First-principles data

quartz (SiO2) in P3221, Si-site Pt, M_tot = 2 μ_B at q = 0, M_tot = 1 μ_B at q = -1; r²SCAN (remark: this method missed its lab check); (1-/0) level relative to the valence band maximum 2.75 eV; (1-/0) level's depth below the conduction band minimum 3.86 eV